Formula & Space group & Case & Method & Remark & Total spin moment ms of the cell [μB] & Maximum spin magnetic moment on a single atom [μB] \\
\hline
Li4Mg2SiSn & Cmm2 & V_Li^0 (site 1 of 5), calculated in a cell of 32 atoms & DFT-PBEsol & doubtful & 0.086 & 0.005 \\
tetragonal BaTiO3 & P4mm & neutral Ba vacancy, 30-atom cell & DFT-PBEsol & doubtful & 0.437 & 0.056 \\
MnO & R-3m & V_Mn^0, calculated in a cell of 28 atoms & LAK & - & 3 & 4.464 \\
SbPO4 & P21/m & Ge substituting for P, 1 in 4 & PBE+D3(BJ) & doubtful & 0.333 & 0.059 \\
HfZr3O8 & Pmm2 & N substituting for O (site 6 of 6), 1 in 16 & DFT-PBEsol & - & 1 & 0.519 \\
AsMg2Na2Sb & Pmma & Te_Sb, 1 out of 4 & DFT (r2SCAN) & doubtful: the moment doesn't fit the electron count, so bands are partly filled on this k-mesh & 0.570 & 0.011 \\
LaPtSb & F-43m & neutral Sb vacancy, 24-atom cell & DFT-PBEsol & doubtful & 0.391 & 0.013 \\
S4SeTeZn6 & P3m1 & Al_Zn (site 5 of 6), 16.7% Al-doped & DFT-PBEsol & doubtful & 0.210 & 0.031 \\
GaInN2 & P3m1 & V_Ga^0 (site 1 of 3), calculated in a cell of 36 atoms & DFT (LDA) & doubtful: the moment doesn't fit the electron count, so bands are partly filled on this k-mesh & 2.841 & 0.667 \\
GeN6Si2Zn3 & P31m & Ga_Si, 1 out of 6 & DFT-PBE & doubtful & 0.187 & 0.030 \\
beta-Ga2O3 & - & Sn_Ga (4-fold site), 12.5% Sn-doped & DFT-PBEsol & doubtful & 0.138 & 0.033 \\
Al2GaInP4 & P3m1 & Li_i^0, calculated in a cell of 32 atoms & hybrid DFT (HSE06) & doubtful & 0.500 & 0.025 \\
Ba2O4Sn & Pbam & Ga_Sn, 1 out of 4 & DFT (r2SCAN) & - & 0.999 & 0.356 \\
KPt2Se3 & R-3m & Cu_Pt (6-fold site), 1 out of 8 & PW91 & doubtful & 0.989 & 0.165 \\
Al4GaN5 & R3m & V_Ga^0, calculated in a cell of 40 atoms & DFT-PBEsol & - & 1 & 0.407 \\
rutile-type CoF2 & - & Al_Co, 1 out of 8 & DFT-PBE & doubtful: the moment doesn't fit the electron count, so bands are partly filled on this k-mesh & 2.682 & 2.542 \\
Cl3CsIRb3 & Pm-3m & Te_I, 1 out of 4 & RPBE & - & 1 & 0.802 \\
Nb2MnCoSb2 & R3m & neutral Nb vacancy (10-fold site), 24-atom cell & DFT-PBE & - & 5 & 1.831 \\
BCT-OZn & - & Cu_Zn, 6.25% Cu-doped & DFT-PBEsol & - & 1 & 0.555 \\
spinel MnSc2Se4 & - & V_Sc^0, calculated in a cell of 28 atoms & DFT (r2SCAN) & - & 17 & 4.310 \\
shandite-type Co3S2Sn2 & - & Sb_Sn (8-fold site), 25% Sb-doped & DFT-PBE & - & 2.983 & 0.586 \\
InGa2P3 & I-4m2 & neutral H interstitial, 30-atom cell & DFT (LDA) & doubtful: the moment doesn't fit the electron count, so bands are partly filled on this k-mesh & 0.517 & 0.150 \\
chalcopyrite CuInSe2 & I-42d & Ti_In, 1 out of 8 & DFT-PBEsol & - & 0.926 & 0.627 \\
alpha-cristobalite O2Si & P4_12_12 & V_Si^0, calculated in a cell of 24 atoms & WC & - & 4 & 0.913 \\